{"compound": "BaSr2ZrAl2O9", "space_group": "P-3m1", "system": "+1% biaxial strain in the (0001) plane", "method": "HSE12+SOC", "theoretical E_gap [eV]": 0.00}
{"compound": "Cd3MgSSeTe2", "space_group": "Pm, monoclinic", "method": "HSE06", "formation enthalpy [eV per atom]": -0.80}